compound  space group  case  method  remark  result
amorphous In-Ga-Zn oxide (In:Ga:Zn = 5:1:6)  -  O atom (bonded to 2 In and 1 Zn; 3.10 Å from the defect) at an O vacancy holding one H (charge +1; as H on metal; the missing O was bonded to 1 In, 1 Ga and 2 Zn; nearest metals Ga at 1.8 Å, Zn at 2.0 Å, In at 2.1 Å, Zn at 2.7 Å and Zn at 3.0 Å)  LAK on r2SCAN geometries  such values missed their lab check; a learned potential made the glass  ¹⁷O NMR quadrupolar coupling parameter C_Q 4.42 MHz
oxygen vacancy near the Al₂O₃/GaN(0001) interface  -  4.8 Å into the amorphous Al2O3 from interface 1, the Ga face, (0001), of GaN against Al2O3, at a site bonded to 3 Al  r²SCAN  one site in one model; a metastable level in HSE06; not converged with the cell's size; a lower structure may be missing; the same calculation in HSE06 missed its lab check  ε(+2/+1) − E_VBM, GaN 1.82 eV
amorphous In-Ga-Zn-O (In:Ga:Zn = 1:3:6)  -  O atom (bonded to 3 Zn; 2.99 Å from the defect) at interstitial H (charge +1; as a hydroxyl; nearest metals Zn at 2.2 Å, Zn at 2.4 Å, Zn at 2.4 Å, Ga at 2.6 Å and Zn at 2.8 Å)  LAK on r2SCAN geometries  such values missed their lab check; a learned potential made the glass; includes a lasting rearrangement of the glass; the sign means little, as η is near 1  ¹⁷O NMR quadrupolar coupling parameter C_Q -2.71 MHz
amorphous Al₂O₃/amorphous InGa₃Zn₂O₈ heterostructure  -  model's 6 Al atoms bonded to six O in the amorphous Al2O3 in a stack  PBEsol on HSE06 geometries  atoms' shifts narrowly missed their lab check; one small model of the interface; the frozen core made Al's shifts 12% off in test molecules  mean Al 2p chemical shift (initial state) from the average binding energy in the bulk-like region of the amorphous Al₂O₃ 0.14 eV; lowest initial-state shift ΔE_B of the Al 2p level relative to its mean in the interior of the amorphous Al₂O₃ -0.30 eV; max. initial-state Al 2p BE shift (vs. mean BE inside the a-Al₂O₃) 0.50 eV
CH₃CHCH on Al-terminated θ-CuAl₂(001)  -  -  RPBE//rev-vdW-DF2  the same calculation in rev-vdW-DF2 missed its lab check  E_f (vs. CH₄(g), H₂(g)) 2.76 eV
Sn on S's site in free-standing monolayer PdS2 (pentagonal)  -  -  r2SCAN+rVV10  the carrier is lower when delocalised; such values missed their lab check  (+1/0) charge transition level above the VBM -0.62 eV; (+1/0) charge transition level below the CBM 2.06 eV; charge-state transition energy E(+1/0) on the absolute vacuum scale -6.38 eV
InN  P6₃mc  Be_In at the inversion domain boundary with the IDB* structure on the (101̄0) plane, charge -1  r²SCAN  not checked against measurements  segregation energy at the site closest to the fault plane (negative = bound) -0.126 eV
lone Au atom on free-standing graphene with a V3 trivacancy  -  -  HSE06+rVV10 on r2SCAN+rVV10 geometries  the same calculation in r2SCAN+rVV10 missed its lab check  depth of the deepest binding site below the free-atom energy (positive if bound) 5.12 eV; energy at the most stable site relative to an adatom on the pristine sheet -4.81 eV
interstitial N at the coincidence interface of C54 TiSi2(001) with Ru(0001)  -  one solute atom per 0.79 nm², matched at 1:3 surface cells, rotated by 29.9°, Ru strained by 2% and 1.4%, with a the shortest axis and c the longest  RPBE  the same calculation in r2SCAN missed its lab check; an idealized interface, with no sites tried inside the Ru; the conductor would break within itself first  Rice-Wang strengthening energy per solute atom (positive = strengthening, negative = embrittling), solute remaining on the TiSi₂ surface -1.94 eV
initially bare monoclinic HfO2(-111), then modified (O replaced by 2 Br: 0.8 per nm²)  -  recoil ejection of Br from the surface, kick along the outward normal to the Br atom, which has 2 Br-Hf bonds to the surface and lies 0.20 Å below the highest atom, 1.31 nm² cell at 0 K, one trajectory after a recoil of 5.881 eV  r2SCAN molecular dynamics  the fragment may still share charge with the slab where its flight was stopped  surface-normal KE of Br (t = 14.98 fs) 5.24 eV; surface-normal KE of Br (t = 30.81 fs) 4.24 eV; surface-normal KE of Br (t = 45.37 fs) 3.49 eV; surface-normal KE of Br (t = 63.37 fs) 2.81 eV; surface-normal KE of Br (t = 84.37 fs) 2.27 eV; surface-normal KE of Br (t = 105.37 fs) 1.90 eV
Al3Ir  P63/mmc  randomly placed Ir vacancies, 6.2 per 100 lattice sites, or 25% of the Ir sites  GGA-PBEsol  the perfect host distorts too; many defects may have changed form on relaxing  rms displacement u_rms of atoms from their lattice sites 0.32 Å; largest principal strain against the perfect crystal at equal volume (in any cell, uncertain by up to 2 points) 2.3 %
InGaZnO₄ quenched into the amorphous state at 270 K ps⁻¹  -  O atom (bonded to 1 In, 1 Ga and 1 Zn at 1.88 to 2.13 Å), defect-free, quenched sample 8  LAK on r2SCAN geometries  such values missed their lab check; a learned potential made the glass  ¹⁷O NMR quadrupolar coupling parameter C_Q 4.20 MHz
splitting of a free CF₃O molecule into neutral CF₃ and O fragments  -  parent molecule: trifluoromethoxy radical  ωB97M-V//ωB97X-D3(BJ)  not checked against measurements  bond dissociation energy (BDE) at 0 K 4.29 eV
fourth transition state in the aqueous cleavage of the Ge-Sn bond of GeF3-SnH3 (a cluster model of GeSn) by F⁻  -  3 further explicit waters, etchant at 1 mol/L, associative path; at this point: Ge-O forms  ωB97M-V/SMD//B3LYP-D4  -  central Ge atomic charge (IAO) 1.94 e; leaving Sn atom charge (IAO) -0.18 e; Ge-O Wiberg bond order (forming bond) 0.03
metal-insulator-metal structure with Ru(0001) electrodes and an amorphous Al₂O₃ dielectric  -  O atom (bonded to 3 Al at 1.78 to 1.97 Å and 1 Ru at 2.22 Å; 2.2 Å into the amorphous Al2O3 from the electrode's outer plane) in a stack  r²SCAN  one small model of the interface; the stack has a lower, rebuilt form  ground-state net Bader charge on the oxygen atom -1.65 e; electron gain Δn at the core-hole site (bands within ~1 eV of E_F) 0.00
elementary step TiI₄* + * → TiI₃* + I* on C54-TiSi₂(111) with Si termination  -  -  rev-vdW-DF2  the saddle has no imaginary mode on a rigid slab; the saddle is mainly another motion than the bond's breaking  Ti–I distance in the transition state, breaking bond 2.65 Å; net Bader charge of the adsorbate at the transition state -0.39 e; zero-point energy correction to the forward activation energy 0.00 eV